Computed values

RPBE on r2SCAN+rVV10 geometries run on a shorted capacitor of polar (Pca21) Hf0.5Zr0.5O2 (001) between Mo(110) electrodes, 8 cation planes thick, ordered alloy, bcc Mo strained to fit the film, abrupt single-domain model, polarization counted from cubic fluorite, with Zr in place of all the outermost cations at its top interface, polarized away from the top interface (remark: the same calculation in HSE06 missed its lab check) finished: electron Schottky barrier height with polarization pointing away from the interface = 1.62 eV, n-type Schottky barrier with polarisation pointing towards the interface = 1.34 eV, Φp (P pointing away from the interface) = 2.53 eV, p-type SBH (polarization into the interface) = 2.82 eV
HSE06 on r2SCAN geometries run on amorphous In-Ga-Zn oxide (In:Ga:Zn = 1:3:6), Ga atom (bonded to 4 O; 3.42 Å from the defect) at an O vacancy (charge +2; the missing O was bonded to 1 Ga and 3 Zn; nearest metals Ga at 2.0 Å, Zn at 2.1 Å, Zn at 2.7 Å, Zn at 2.8 Å and Ga at 3.4 Å) (remark: such values missed their lab check; a learned potential made the glass) finished: C_Q(⁷¹Ga) = -12.9 MHz
HSE06 run on β-Si₃N₄, Bi substituting for Si (Bi_Si), charge -2, spin 1/2, about Cs symmetry, nucleus: N with 2 Si at 1.66 to 1.67 Å and 1 Bi at 2.39 Å, 2.39 Å from the atom with the most spin, mean of 2 alike finished: ¹⁴N isotropic hyperfine coupling constant = 27.1 MHz, ¹⁴N dipolar HFCC A_dip (A∥ = A_iso + 2A_dip) = 4.28 MHz, quadrupolar coupling constant CQ for nitrogen-14 = -1.92 MHz, electric field gradient asymmetry parameter = 0.41, atomic spin population (Voronoi partitioning) = 0.097 electrons, l = 0 projected spin population in the atom's PAW sphere = 0.009 electrons
PBEsol run on SrZrO₃/BaZrO₃ superlattice (perovskite structure, (111) orientation), cation planes alternating 3 then 1, stress-free, P21, a ≤ b ≤ c in pseudocubic axes, single domain at 0 K, constant-strain (clamped) (remark: not checked against measurements; the cell is polar, so this may be a frozen ferroelectric's response) finished: cross-plane relative permittivity εr between applied fields of ±1 MV/cm = 42.6, out-of-plane polarisation induced by a field of 1 MV/cm = 3.68 μC cm⁻², Wst (1 MV/cm, E ⊥ layers) = 1.84 J/cm³
r2SCAN+rVV10 run on a free-standing (100) film of 8 cation layers cut from tetragonal (P42/nmc) Hf0.5Zr0.5O2, indexed on a 3.6 × 3.6 × 5.2 Å cell, Hf and Zr in alternate planes, with 3 H2O taken up on each face per 37 Å² cell (remark: not checked against measurements; the bare film is only metastable; it may have no barrier to the lower form; some molecules are loosely bound and turn easily; sensitive to the arrangement of H; only metastable) finished: ΔIP vs. bare film (bulk VBM reference, mean of both surfaces) = -0.59 eV
RPBE run on single adatom of Co on the Pt(111) substrate capped with one pseudomorphic Cu layer (remark: not checked against measurements; it's partly embedded in the top layer; the added element's arrangement is assumed) finished: hopping barrier along the easiest diffusion direction = 0.050 eV, energy barrier for the exchange mechanism with a surface atom = 0.174 eV
PBEsol on HSE06 geometries run on α-Al2O3 (R-3c), Mo on Al's site, charge 0, spin 3/2, about C3 symmetry, nucleus: Al with 6 O at 1.85 to 2.00 Å, 3.53 Å from the atom with the most spin, mean of 3 alike finished: quadrupole coupling constant CQ(²⁷Al) = -4.09 MHz, atomic spin population (Voronoi partitioning) = 0.006 electrons
PBEsol ΔSCF on r2SCAN+rVV10 geometries run on pristine bixbyite-type In₂O₃(111), surface In atom (bonded to 5 O, and to Cl of the adsorbate; 0.8 Å below the adsorbate-free surface's top heavy atom; one of 2 alike) beside reacted SiH2Cl2 (split into ClH2Si (on O) and Cl (on In)), θ = 0.56 nm⁻² (remark: its lab check passed, but had no case like this; its calibration, in a metal, may not carry over; other products may be lower) finished: EB(In 3d5/2) (adsorbate-free surface E_vac = 0, calibrated to one experimental line) = 449.28 eV
PBEsol ΔSCF on r2SCAN+rVV10 geometries run on OH-terminated amorphous InGaZnO₄ (6.9 OH nm⁻²), Ti atom (in C6H14O2Ti; bonded to 2 O, and to 2 O of the surface) of the adsorbed product of the step O-H* + O-Ti(OiPr)3* → (O)2Ti(OiPr)2* + iPrOH (earlier: Ti(OiPr)4 binds at O-H and loses OiPr as iPrOH), θ = 0.86 nm⁻² (remark: its lab check passed, but had no case like this; one small patch, and a learned potential made the glass; the surface is metastable, as it has a lower form; its calibration, in a metal, may not carry over; the product may have lower forms; less sure for a transition metal in a compound) finished: EB(Ti 2p3/2) (adsorbate-free surface E_vac = 0, calibrated to one experimental line) = 461.39 eV
r²SCAN run on amorphous In-Ga-Zn oxide (In:Ga:Zn = 4:1:1), O atom (bonded to 3 In and 1 Zn at 2.00 to 2.18 Å), defect-free, quenched sample 5 (remark: such values missed their lab check; a learned potential made the glass) finished: C_Q(¹⁷O) = 1.61 MHz, quadrupolar asymmetry parameter ηQ = 0.30
r²SCAN run on NbB₂ (P6/mmm), Cl at a vacancy trap on the B sublattice, Cl coordinated by 1 B (remark: the real crystal is probably full of vacancies, unlike this ideal one) finished: ħω_min of the three Cl normal modes (frozen host) = 27 meV, Cl vibrational energy ħω (middle of three modes, frozen host lattice) = 29 meV, highest vibrational mode energy ħω of Cl (host atoms fixed) = 53 meV
r²SCAN run on MoP (P-6m2), Ga substituting for P (Ga_P) (remark: not checked against measurements) finished: heat of solution of gallium (references: bulk Ga and bulk P) = 1.58 eV